[HSE06] RbH₄VO₂F₄ [#15], neutral hydrogen vacancy (site 1 of 2), 24 atoms/cell (remark: doubtful): calculated width of the largest electronic gap close to E_F = 2.510 eV
[TPSS] Ge₂N₂O [#36], phosphorus incorporated on the nitrogen sublattice, 4.17% P doping: calculated width of the largest electronic gap close to E_F = 2.854 eV, calculated energy gap between occupied and unoccupied states = 2.854 eV